Calculated properties

diffusion of the interstitial C along the coincidence interface of tetragonal MoSi2(110) with Ta-terminated WC-type TaN(0001), commensurate 4:9 interface supercell, rotated 0.1°, TaN strained 2.8%/2.5% / GGA-PBEsol (remark: the same calculation in r2SCAN missed its lab check; an idealized interface) / E_segr vs the same defect in bulk MoSi2 (<0 = bound) -3.94 eV
nickel (Ni) [No. 225], free-standing (111) slab, 3 nm thick,, number of atomic layers: 15, T: 300 K, transport axis: [10-1] / GGA-PBEsol (remark: not checked against measurements) / ballistic Landauer conductance per unit width at μ − E_F = -0.2 eV 61.5 G₀/nm / ballistic Landauer conductance per unit width at μ − E_F = -0.1 eV 61.5 G₀/nm / ballistic Landauer conductance per unit width at μ − E_F = +0.1 eV 64.5 G₀/nm / ballistic Landauer conductance per unit width at μ − E_F = +0.2 eV 57.8 G₀/nm